Computed values

Task: estimate the r2SCAN+rVV10 result for cesium germanium iodide (CsGeI$_3$) (R3m).
Answer: heat of formation -0.93 eV/atom